Computed values

crystal & symmetry & functional & result \\
\hline
LuH2I & R-3m, #166 & MACE-MPA-0+D3(BJ) (machine-learned potential) & shear modulus (Hill average) 28.38 GPa; Young's modulus (Hill average) 69.21 GPa; elastic constant C11 129.7 GPa; elastic constant C12 29.13 GPa; elastic constant C13 5.03 GPa; elastic constant C33 63.06 GPa \\
TaNa7O6 & R3, #146 & DD-RSH-CAM & calculated smallest direct gap 6.374 eV \\